Within r2SCAN on r2SCAN+rVV10 geometries, a surface Hf atom (bonded to 6 O, and to N of the adsorbate; 1.2 Å below the adsorbate-free surface's top heavy atom) beside intact adsorbed NF3 on (001)-oriented monoclinic HfO<sub>2</sub> after surface hydroxylation (7.6 × 10¹⁴ OH/cm² in bridging sites) (coverage 0.95 per nm²) (remark: at best metastable, as a reacted form is lower) is found to have a ground-state Bader charge of Hf of 2.61 e and a net Bader charge of the core-ionized hafnium atom, core-hole charge included of 2.76 e.